Calculated properties

## ZrZnBi$_{2}$O$_{6}$ (Pc)
r2SCAN+rVV10 results
computed E$_{g}$ (direct): 2.83 eV

## LiNaS (P4/nmm)
HSE06 results
computed E$_{g}$ (direct): 4.20 eV
ρ: 1.97 g cm⁻³
energy relative to competing phases: -8 meV/atom

## Ta$_{6}$Ti$_{8}$N$_{11}$ (R$\bar{3}$m)
r²SCAN results
net spin moment: 0.00 μB per atom

## Sn$_{7}$PbS$_{8}$ (R3)
HSE06 results
computed band gap: 1.83 eV